DFT results

| formula | space group | case | method | remark | result | expt. |
|---|---|---|---|---|---|---|
| FeB-type HfSi | Pnma | neutral Hf vacancy, 32-atom cell | DFT (PBEsol) | - | density of states within about 0.4 eV of the Fermi level 0.360 states/eV per atom | - |
| MnSbSe2I | C2/m | - | DFT (PBEsol) | - | mean distance from Sb to its 5 nearest neighbours 2.858 Å | - |
| HfSeTe | P3m1 | - | optB88-vdW | - | density of states within about 0.2 eV of the Fermi level 0.166 states/eV per atom; mean Fermi velocity 3.866 10⁵ m/s | - |
| tetradymite-type Bi2SeTe2 | - | nanosheet, 3 ML | r2SCAN+D3(BJ) | - | cleavage energy 0.31 J/m2 | - |
| Cu2Al3 | R-3m | (10-11) facet, film thickness 9.8 Å | DFT (PBE) | doubtful | density of states within about 0.2 eV of the Fermi level 0.309 states/eV per atom | - |
| Ni2B | I4/mcm | point defect P_B, 1 of 8 replaced | optB86b-vdW | - | density of states within about 0.4 eV of the Fermi level 0.629 states/eV per atom | - |
| HfNi2Si2 | I4/mmm | (100) facet, film thickness 7.5 Å | RPBE | - | density of states within about 0.2 eV of the Fermi level 0.840 states/eV per atom | - |
| PtNiSi2 | P4mm | (110) facet, film thickness 4.6 Å | DFT (PBE) | - | surface energy 0.81 J/m2 | - |
| LuTiB2O6 | R-3 | - | SevenNet-l3i5 (machine-learned potential) | - | bulk modulus 160 GPa | - |
| simple hexagonal Sn | - | - | DFT (PBE) | - | lattice constant a 3.253 Å; lattice constant c 3.072 Å; density 7.001 g/cm³; mean distance to the nearest neighbour 3.072 Å; shortest distance between two atoms 3.072 Å | Sn (white tin, I41/amd): density 7.28 g/cm³ (293 K) |
| GaAlNAs | P3m1 | (11-20) facet, film thickness 5.3 Å | DFT (PBE) | - | electron affinity 4.45 eV | - |
| Mg3ZnO4 | C2/m | (010) facet, film thickness 4.5 Å | DFT (PBEsol) | - | mean distance to the nearest neighbour 2.029 Å; distance between the film's outermost nuclei 2.939 Å; shortest distance between two atoms 1.981 Å | - |
| SnReS4 | P3m1 | - | PBE+D3(BJ) | - | lattice constant a 6.828 Å; lattice constant c 11.67 Å | - |
| MnPdGe | P-62m | (10-10) facet, film thickness 16.0 Å | DFT-LDA | - | density of states within about 0.2 eV of the Fermi level 0.437 states/eV per atom; spin polarisation near the Fermi level -30.72 %; largest spin moment on one atom 3.239 μB | - |
| Al2PAs | R3m | (11-20) surface, 7.9 Å film | PBE+D3(BJ) | doubtful: it includes the strain energy of another functional's geometry | surface energy 1.03 J/m2 | - |
| FeNiB2 | Pmn21 | (100) facet, film thickness 9.2 Å | RPBE | doubtful | work function 4.80 eV | - |
| Ga4TeSeS2 | P3m1 | neutral point defect V_S (site 1 of 2), 32-site supercell, all Δμ = 0 relative to the elemental phases | DFT-LDA | doubtful: it includes the strain energy of another functional's geometry | formation energy 3.54 eV | - |
| β-PbO2 | - | point defect F_O, 1 of 16 replaced | PBEsol+D3(BJ) | doubtful: it includes the strain energy of another functional's geometry | substitution energy -1.96 eV | - |
| MgSiO3 | C2/m | (001) surface, 22.2 Å film | PBE+D3(BJ) | - | electron affinity 3.58 eV | - |
| cubic perovskite SrHfO3 | - | - | DFT (PBE) | - | volume 14.4 Å³/atom | - |
| LiBi | P4/mmm | - | DFT (PBEsol) | - | formation energy -0.40 eV/atom | - |
| WMo3 | P4/mmm | (110) surface, 8.9 Å film | DFT (PBEsol) | - | work function 4.79 eV | - |
| Si2CGe | P3m1 | neutral Ge-on-Si antisite (4-fold site), 36-atom cell | r2SCAN meta-GGA | - | density of states within about 0.4 eV of the Fermi level 0.161 states/eV per atom | - |
| Co | Fm-3m | (001) facet, film thickness 8.7 Å | DFT-LDA | doubtful: it includes the strain energy of another functional's geometry | surface energy 3.23 J/m2 | Co (Fm-3m): mean surface energy 2.282 J/m² (high temperature, near melting point) |